transition-state theory on r2SCAN+rVV10 (no better than guessing on published processes) run on bare Ru(0001) versus amorphous SiO2 with 4.1 OH per nm², initial uptake of tricarbonyl(trimethylenemethane)ruthenium after the inhibitor benzotriazole (100 Pa; a full layer wherever it stays), precursor at 10 Pa (remark: this method missed its lab check on sticking probabilities; first steps on ideal surfaces, not a film's selectivity; one patch of a glass that a learned potential made; the reference surface relaxed to a lower form; the slab has a lower form; this approach missed its lab check on selectivity; uptake on Ru(0001) is rough; uptake on SiO2 is rough) finished: log10 of the ratio of the uptake rate on Ru(0001) to that on SiO2 at 150 °C = 7.6, log10 of the ratio of the uptake rate on Ru(0001) to that on SiO2 at 250 °C = 9.4, log10 of the ratio of the uptake rate on Ru(0001) to that on SiO2 at 350 °C = 8.7